## gas-phase oxidative addition Rh(EtCp)(CO) + CH3CH2I → Rh(C2H5)(EtCp)I(CO)
PBE0-D3(BJ)//ωB97X-D3(BJ) results
remark: the same calculation in ωB97M-V missed its lab check on activation energies; backside and radical paths weren't searched
singlet TS enthalpy relative to isolated reactants (T = 298 K): -28.4 kJ/mol

## protonolysis reaction SiCl(CH3)3(g) + CH3SH(g) → Si(CH3)3(SCH3)(g) + HCl(g)
PBE0-D3(BJ)//ωB97X-D3(BJ) results
remark: the same calculation in ωB97M-V missed its lab check on activation energies
singlet TS enthalpy relative to isolated reactants (T = 298 K): 126.1 kJ/mol

## gas-phase insertion pathway from RhH(CO)4 + GeH2 to Rh(GeH3)(CO)4
ωB97M-V//ωB97X-D3(BJ) results
remark: this method missed its lab check on activation energies; a lower saddle may exist
singlet TS enthalpy relative to isolated reactants (T = 298 K): -18.2 kJ/mol

## O + Ti(CH3)Cl3 → OH + Ti(CH2)Cl3 (abstraction, gas phase)
r2SCAN-D4//ωB97X-D3(BJ) results
remark: the same calculation in ωB97M-V missed its lab check on activation energies; a lower saddle may exist
activation enthalpy at 298 K relative to the separated reactants on the triplet surface: -18.9 kJ/mol

## gas-phase protolysis PtH(CH3)2Cp + H2 → PtH2(CH3)Cp + CH4
PW6B95-D3(BJ)//ωB97X-D3(BJ) results
remark: the same calculation in ωB97M-V missed its lab check on activation energies; part of the path wasn't followed, so the barrier may be higher
singlet TS enthalpy relative to isolated reactants (T = 298 K): 194.1 kJ/mol

## silyl-transfer reaction BBr3 + SiH2Cl2 → BBr2SiHCl2 + HBr in the gas phase
PBE0-D3(BJ)//ωB97X-D3(BJ) results
remark: not checked against measurements
singlet TS enthalpy relative to isolated reactants (T = 298 K): 124.2 kJ/mol

## protonolysis reaction TaCl2F3(g) + HCl(g) → TaCl3F2(g) + HF(g)
PW6B95-D3(BJ)//ωB97X-D3(BJ) results
remark: the same calculation in ωB97M-V missed its lab check on activation energies; the saddle lies below the separated products
singlet TS enthalpy relative to isolated reactants (T = 298 K): 19.9 kJ/mol

## protonolysis reaction SiBr4(g) + CH3C(O)OH(g) → SiBr3OC(CH3)(O)(g) + HBr(g)
PBE0-D3(BJ)//ωB97X-D3(BJ) results
remark: the same calculation in ωB97M-V missed its lab check on activation energies; part of the path wasn't followed, so the barrier may be higher
singlet TS enthalpy relative to isolated reactants (T = 298 K): 48.2 kJ/mol

## vapor-phase protonolysis of Mo(N(CH3)2)4 with N2H4, yielding Mo(N(CH3)2)3(NH2NH) + HN(CH3)2
ωB97M-V//ωB97X-D3(BJ) results
remark: this method missed its lab check on activation energies
singlet TS enthalpy relative to isolated reactants (T = 298 K): 40.5 kJ/mol

## gas-phase abstraction Ru(EtCp)2 + F → Ru(cyclo[C(CHCH3)CHCHCHCH])(EtCp) + HF
ωB97M-V//ωB97X-D3(BJ) results
remark: this method missed its lab check on activation energies
ΔH‡(298 K) relative to separated reactants on the doublet surface: -120.9 kJ/mol

## gas-phase oxidative addition TaHCp2 + NH3 → TaH2(NH2)Cp2
r2SCAN-D4//ωB97X-D3(BJ) results
remark: the same calculation in ωB97M-V missed its lab check on activation energies; strong spin-orbit coupling is left out
singlet TS enthalpy relative to isolated reactants (T = 298 K): 17.7 kJ/mol

## the gas-phase ligand exchange Pt(CH2CHCH2)2 + Ga(CH3)3 → Pt(CH2CHCH2)(CH3) + Ga(CH2CHCH2)(CH3)2
ωB97M-V//ωB97X-D3(BJ) results
remark: not checked against measurements; the saddle lies below the separated products; a lower saddle may exist
singlet TS enthalpy relative to isolated reactants (T = 298 K): 41.8 kJ/mol

## the gas-phase abstraction NbH3Cp2 + NH2 → NbH2Cp2 + NH3
PBE0-D3(BJ)//ωB97X-D3(BJ) results
remark: the same calculation in ωB97M-V missed its lab check on activation energies
ΔH‡(298 K) relative to separated reactants on the doublet surface: -15.9 kJ/mol

## the gas-phase reaction MoCp2 + cyclo[NHSiH2NHSiH2] → MoH(cyclo[NSiH2NHSiH2])Cp2, second reactant: a molecular model of a silazane ring of two Si; surface modeled: silicon nitride
PBE0-D3(BJ)//ωB97X-D3(BJ) results
remark: not checked against measurements; a structure keeps a stray imaginary mode
activation enthalpy at 298 K relative to the separated reactants on the triplet surface: 123.9 kJ/mol

## the gas-phase protolysis Sn(CH3)2(NH2)2 + NH3 → Sn(CH3)(NH2)3 + CH4
CCSD(T)//ωB97X-D3(BJ) results
remark: the same calculation in ωB97M-V missed its lab check on activation energies; its basis overbinds saddles with such heavy atoms, so the barrier is probably too low
singlet TS enthalpy relative to isolated reactants (T = 298 K): 156.2 kJ/mol

## gas-phase ligand exchange Mo(CH2CHCH2)Cp(CO)2 + SiH3N(CH3)2 → Mo(N(CH3)2)Cp(CO)2 + SiH3CH2CHCH2
PBE0-D3(BJ)//ωB97X-D3(BJ) results
remark: not checked against measurements; a lower saddle may exist
singlet TS enthalpy relative to isolated reactants (T = 298 K): 188.0 kJ/mol